1. tetragonal BaFe2C2 (I4/mmm), -3% biaxial strain parallel to (001): hybrid DFT (HSE06) density of states within about 0.2 eV of the Fermi energy 0.360 states/eV per atom, E_strained − E_unstrained 32.41 meV/atom, average in-plane stress (σxx + σyy)/2 (tensile > 0) -12.16 GPa
2. BaCuAlSi2 (I-4m2), +0.8% uniaxial strain along [001]: SG4 density of states within about 0.2 eV of the Fermi energy 0.250 states/eV per atom, E_strained − E_unstrained 0.424 meV/atom, uniaxial stress (tension positive) 0.797 GPa
3. monoclinic Fe2O5 (C2/m), lattice fixed to that of Ru2O5: DFT (r2SCAN) density of states within about 0.2 eV of the Fermi energy 0.319 states/eV per atom, DOS spin polarization near EF -7.50 %, largest local spin magnetic moment μ_spin 2.758 Bohr magnetons
4. SrCaZn2Si2 (P-3m1): MS0 density of states within about 0.2 eV of the Fermi energy 0.182 states/eV per atom
5. SnGeP2 (I-42d): DFT (PBEsol) density of states within about 0.2 eV of the Fermi energy 0.288 states/eV per atom
6. tetragonal BaVNiP2 (I-4m2), +1.6% biaxial strain parallel to (110): DFT (PBEsol) density of states within about 0.2 eV of the Fermi energy 0.455 states/eV per atom, DOS spin polarization near EF 51.31 %, largest local spin magnetic moment μ_spin 0.883 Bohr magnetons, E_strained − E_unstrained 4.773 meV/atom, average in-plane stress (σxx + σyy)/2 (tensile > 0) 2.476 GPa
7. rhombohedral Sc3C2 (R-3m), lattice fixed to that of Sc3N2: LDA (VWN) density of states within about 0.2 eV of the Fermi energy 0.511 states/eV per atom
8. rhombohedral CdHfAs2 (R-3m): hybrid DFT (HSE06) density of states within about 0.2 eV of the Fermi energy 0.139 states/eV per atom